Crystal & Space group & System & Theory & Remark & Result \\
\hline
layer of P adatoms on the Si-terminated (10-11) surface of hexagonal MoSi2 & - & slab area 1.07 × 10⁻¹⁴ cm² per cell & rev-vdW-DF2 & not checked against measurements; at best metastable in rev-vdW-DF2 & mean formation energy per adsorbate (16.9 per nm², against PH3(g) and H2(g)) -0.32 eV \\
Al3Ni & Pnma, No. 62 & Al_i & GGA-PBEsol & not checked against measurements; its lowest form is Al on Ni's site plus Ni interstitial & effective formation energy (stoichiometric crystal at 300 °C) 2.00 eV; binding energy (positive if they attract) (Al on Ni's site and Ni interstitial) 0.76 eV \\
scandium replacing aluminum paired with oxygen replacing nitrogen at the 180-degree domain wall on (10-10) in wurtzite AlN & - & zigzag 180° wall of IDB* type, supercell charge +1, defect coordinates (0.333, 0.667, 0), (-0.333, 0.333, 0) in the cell of the non-polar parent, A = 185 Å² per defect & r2SCAN+rVV10 & not checked against measurements; uncorrected for its images' field, which can attract the wall & binding energy to the wall (positive if they attract) 0.228 eV; size of its energy difference between the two domains 0.000 eV \\
Na_i in amorphous Y2O3 & - & q = +1 e, averaged over the simulation cells & RPA on r2SCAN's orbitals & not checked against measurements; a learned potential made the glass; from 1 of 2 cells & change from r2SCAN in the barrier to migrate 10 Å from its lowest site 0.01 eV \\
monoclinic (P21/c) HfO2 & - & clamped to the polar phase's (111) plane at -1% biaxial strain, in its own lowest orientation & r2SCAN+rVV10 & not checked against measurements; the monoclinic phase is strongly distorted & mean static permittivity (at fixed strain) 21.3; static permittivity normal to the film (at fixed strain, with its long axis at about 55° to the film's normal, its twofold axis at about 55° to the film's normal and the normal within its acute angle) 19.5; mean optical permittivity 4.56; lowest principal static permittivity (at fixed strain) 14.6; middle principal static permittivity (at fixed strain) 20.7; highest principal static permittivity (at fixed strain) 28.6 \\
CuAu-ordered GaAlAs2 & P-4m2 & Sb on Ga's site, an ordered alloy & HSE06 & - & distance from the Sb atom to its nearest neighbour, As (charge +2) 2.59 Å; displacement of the Sb atom from the lattice site (charge +2) 0.01 Å; distance from the Sb atom to its nearest neighbour, As (charge 0) 2.69 Å; displacement of the Sb atom from the lattice site (charge 0) 0.26 Å \\
Ruddlesden-Popper Ca2ZrO4 & - & (001) film at -2% biaxial strain, space group Pbca & HSE06 on r2SCAN+rVV10 geometries & not checked against measurements & theoretical band gap 5.79 eV \\
a free-standing (011) film of 8 cation layers cut from polar orthorhombic (Pca21) Hf0.5Zr0.5O2 & - & polar axis c, Hf and Zr in alternate planes, with 3 H2O taken up on each face and 1 × (H⁺ taken off on the positive face and H⁺ added on the negative face) per 37 Å² cell & r2SCAN+rVV10 & not checked against measurements & surface stress along the cell's 5.25 Å edge (positive if tensile) -0.53 N/m; surface stress perpendicular to the cell's 5.25 Å edge (positive if tensile) 0.87 N/m; magnitude of the shear surface stress along the cell's 5.25 Å edge 0.10 N/m \\
gaseous AlHBr2 & - & name: dibromohydridoaluminium & ωB97X-D3(BJ) & - & Hirshfeld charge on the Al atom 0.47 e; Hirshfeld charge on the H atom -0.13 e; Hirshfeld charge on each Br atom -0.17 e \\
a vacancy of N beside a vacancy of N in free-standing monolayer h-BN & - & - & HSE06 & depends on the cell's size; not checked against measurements & binding energy (positive if they attract) (between neutral defects) 3.64 eV \\
zincblende GaAs & F-43m, No. 216 & H_i-C_As pair, most stable geometry for each charge state & r²SCAN & - & relaxation volume (charge 0) -11.6 Å³; slope of the formation energy with tensile biaxial strain in the (001) plane (charge 0) 60 meV/%; slope of the formation energy with tensile strain under uniaxial stress along [110] (charge 0, minimum over orientations) 4 meV/%; slope of the formation energy with tensile strain under uniaxial stress along [110] (charge 0, maximum over orientations) 55 meV/% \\
pair of neutral Ar and Zn atoms in vacuum & - & zero of energy at infinitely separated atoms, lowest electronic state obtained & scalar-relativistic PBE0 & not checked against measurements & interaction energy (0.2 Å apart) 10129.6 eV; interaction energy (0.25 Å apart) 6261.0 eV; interaction energy (0.3 Å apart) 4028.9 eV; interaction energy (0.35 Å apart) 2716.9 eV; interaction energy (0.4 Å apart) 1917.9 eV; interaction energy (0.45 Å apart) 1404.7 eV \\
Cu(111) (clean surface) & - & reaction Hf(OtBu)4 → Hf(OtBu)3* + OtBu* (Hf(OtBu)4 = tetrakis(tert-butoxo)hafnium) at a full inhibitor layer of pyridine (bound by pyridine → C5H4N* + ½ H2; 4.7 per nm²), less one molecule per cell,, cell footprint 1.48 nm², gas pressure set to 10 Pa & transition-state theory on rev-vdW-DF2//r2SCAN+rVV10 & not checked against measurements; a surface atom is drawn up, over an unknown barrier; from a constrained structure, not a true saddle; with estimated vibrations & log10 of the rate constant of the reaction from the adsorbed state in s⁻¹ (250 °C) -21.6 \\
vacant O site in amorphous In–Ga–Zn oxide (In:Ga:Zn = 1:1:2) & - & averaged over samples & HSE06 (relaxed in HSE06) & a learned potential made the glass; not checked against measurements; the RPA puts such levels lower in energy & transition level below conduction band (+2/0, between each charge's most stable site) 0.01 eV \\
shorted PbTiO3 FeCAP (P4mm phase, (001) orientation) with SrO-terminated SrRuO3(001) on both sides & - & 17 cation planes thick, ending in TiO2, cubic perovskite SrRuO3 strained to fit the film, abrupt single-domain model, with Zr in place of all the outermost cations at its top interface & r2SCAN+rVV10 & not checked against measurements; sensitive to spin; a band edge is near the Fermi level in r2SCAN+rVV10, so carriers may spill into the film; carriers spilled into the film in r2SCAN+rVV10, so barriers and fields reflect a pinned band edge, not the interface & difference between the polarities in the two interfaces' mean electron barrier (polarized up minus down) 0.71 eV \\
pair of neutral S and Kr atoms in vacuum & - & CM-frame energies, classical scattering off the repulsive wall of the lowest electronic state found & scalar-relativistic CCSD(T) & not checked against measurements & momentum-transfer cross section (at 100 eV) 3.98 Å²; momentum-transfer cross section (at 300 eV) 2.33 Å²; momentum-transfer cross section (at 1000 eV) 1.11 Å² \\